We ran DFT (PBEsol) on PdTeO4 [C2/c] (remark: doubtful) and found that its average electronic part of the relative permittivity is 6.381, its lattice thermal conductivity (κ_xx + κ_yy + κ_zz)/3 at 300 K is 9.309 W/mK, its directionally averaged lattice thermal conductivity at 300 K without isotope scattering is 9.436 W/mK and its orientationally averaged refractive index in the long-wavelength limit is 2.526.
Experiment gives unstrained KNbO3 (Amm2) an electronic permittivity of 4.5 (single crystal, at 1060 nm, square of refractive index at 1.06 um) and a refractive index of 2.3. When KNbO3 [Amm2] (-0.8% biaxial strain in the (010) plane) is calculated with DFT (LDA), the average electronic part of the relative permittivity is 5.392 and the orientationally averaged refractive index in the long-wavelength limit is 2.322.
When Ca₂SiTe₄ [I4̄2m] is calculated with BLYP+U, the average electronic part of the relative permittivity is 4.976 and the orientationally averaged refractive index in the long-wavelength limit is 2.231.
When ZnHgO2 [C2/c] (-3% biaxial strain in the (001) plane) is calculated with DFT (r2SCAN) (remark: doubtful), the average electronic part of the relative permittivity is 6.229 and the orientationally averaged refractive index in the long-wavelength limit is 2.496.